First-principles data

the oxygen vacancy after N addition in the near-interface region of Al2O3 (amorphous) on In2O3(001) (bixbyite) (1.2 Å deep in a-Al2O3, measured from interface 1) was studied in HSE06 (remark: one site in one model; the passivant doesn't stay bonded at the defect; includes a wider rearrangement of the stack; this method missed its lab check), where its charge-transition level (+5/+4) above the valence band edge of bixbyite In2O3 equals 1.29 eV.